Simulation summary

With MACE-MPA-0 (machine-learned potential), we obtain for Sb substituting for Ge (5-fold site) in Ca2Ir4ZnGe3 in C222 (1 in 9) an energy of substitution of 0.55 eV.
With HSE06, we obtain for strontium-site lutetium in Sr2Cu3O5 in Cmmm, #65 (on 1 of 8 sublattice sites) (remark: doubtful: it includes the strain energy of another functional's geometry) an energy of substitution of -2.23 eV.
Calculations on cobalt-site palladium in Fe2CoSn3 in Cmmm, #65 (on 1 of 6 sublattice sites) with SevenNet-0 (machine-learned potential) yield an energy of substitution of -0.40 eV.
Calculations on arsenic-site sulfur (site 2 of 3) in In6As5Sb in P-1, #2 (on 1 of 10 sublattice sites) with r2SCAN yield an energy of substitution of -1.13 eV.